Calculated properties

DFT-r2SCAN gives Y substituting for Zr (6-fold site) in Zr3AlC2 MAX phase (P63/mmc) (1 in 18) an energy of substitution of 1.46 eV.
BLYP gives the (110) facet of Nb2WCrC2 (P4mm) (film 11.1 angstroms in thickness) a calculated band gap of 0.00 eV.
DFT-r2SCAN predicts that Mn4FeGe3 (P-31m) has a DOS within ~0.4 eV of E_F of 0.413 states/eV per atom, a spin polarization ratio near the Fermi energy of -18.89 % and a maximum site-projected spin moment of 3.552 μ_B.
DFT-HSE06 gives Sb substituting for Nb (site 2 of 2) in Nb3MnSe6 (P6322) (1 in 12) (remark: doubtful: it includes the strain energy of another functional's geometry) an energy of substitution of 4.77 eV.
DFT-r2SCAN predicts that Cl substituting for F (next to 1 Fe and 2 Mg) in MgFeF4 (C2/c) (1 in 16) has a cell parameter a of 6.855 angstrom, a unit cell dimension b of 11.03 angstrom, a lattice parameter c of 4.998 angstrom, a mean distance between the dopant and its 3 nearest neighbours of 2.403 angstrom and a per-atom volume change ΔV/V_0 of 4.930 %.
DFT-r2SCAN predicts that Mg2ZnHgSSe3 (Pm) has a conduction-band effective mass of 0.14 m₀.
DFT-r2SCAN predicts that the (100) facet of WMoC (Pca2_1) (film 9.0 angstroms in thickness) has a surface energy γ of 3.13 J/m².
DFT-PBEsol predicts that Mn substituting for Cr in Fe2CrCSn (P4/mmm) (16.7% Mn) has a cell parameter a of 3.826 angstrom, a lattice parameter c of 3.865 angstrom, a mean distance between the dopant and its 2 nearest neighbours of 1.918 angstrom and a per-atom volume change ΔV/V_0 of -0.251 %.
DFT-HSE06 gives substitutional tellurium on the silver site (Te_Ag) in AgC2N3 (Pnma) (on 1 of 8 sublattice sites) (remark: doubtful: the run may have ended in a false, metastable or unconverged electronic or spin state) a calculated largest spacing between adjacent energy levels near the Fermi level of 3.046 eV, a calculated energy gap between occupied and unoccupied states of 0.000 eV and a maximum site-projected spin moment of 0.216 μ_B.
DFT-PBEsol predicts that Ir2PbGe (Pmc2_1) has an E_form of 0.10 eV atom⁻¹.
v2-sregTM predicts that Cd substituting for Ag in La4Au3Ag (Pm) (1 in 4) has a DOS within ~0.4 eV of E_F of 0.959 states/eV per atom.
HSEsol predicts that the (010) facet of Sc4BBrCl4 (C2/m) (film 7.1 angstroms in thickness) has a valence band maximum below the vacuum level of 2.67 eV.
r2SCAN+rVV10 gives a neutral fluorine-site vacancy (V_F) in CaCrF6 (R-3) (periodic cell with 32 atoms) a total spin moment per cell of 9 μ_B and a maximum site-projected spin moment of 2.240 μ_B.
DFT-r2SCAN gives a neutral W vacancy (site 3 of 4) in V5W11 (P4/mmm) (32-atom cell) an average outward relaxation of the first-neighbor shell around the defect of -0.068 angstrom and a displacement d_max of the most displaced host atom of 0.068 angstrom.
vdW-DF-cx predicts that the (010) facet of BaZnGa (Pnma) (film 9.7 angstroms in thickness) has a DOS within ~0.2 eV of E_F of 0.512 states/eV per atom.
DFT-PBEsol gives In3Ga2AlN6 (R3) a bulk modulus K of 157 GPa.
DFT-r2SCAN predicts that substitutional nickel on the niobium site (Ni_Nb) in tetragonal perovskite KNbO3 (x_Ni = 25%) has a total spin moment per cell of 1 μ_B and a maximum site-projected spin moment of 0.109 μ_B.
DFT-HSE06 gives the (10-10) surface of Nb2FeGa3 (P63/mmc) (8.7 Å film) a DOS within ~0.2 eV of E_F of 0.311 states/eV per atom and a spin polarization ratio near the Fermi energy of -9.17 %.
DFT-HSE06 gives a neutral Y interstitial in YScCSe (P63mc) (32-atom cell) a DOS within ~0.4 eV of E_F of 0.227 states/eV per atom.
rMS-RPBEl gives the (110) facet of Au2GaSb (I-42d) (film 11.2 angstroms in thickness) (remark: doubtful: it includes the strain energy of another functional's geometry) a surface energy γ of 0.35 J/m².
DFT (LDA) predicts that As2SO (P-1) has an E_form of -0.48 eV atom⁻¹.
DFT-PBEsol gives Ag7Cu3 (P4/mmm) an atomic volume of 15.1 Å^3/atom.
DFT-PBEsol predicts that substitutional tin on the gallium site (Sn_Ga) (site 2 of 7) in InGa7P5As3 (Pm) (on 1 of 28 sublattice sites) (remark: doubtful) has an energy of substitution of 1.34 eV.
PET-OMat-S (machine-learned potential) gives MgNbPt2 (P4/mmm) a lowest optical phonon frequency at Γ (imaginary shown as negative) of 86.96 cm-1.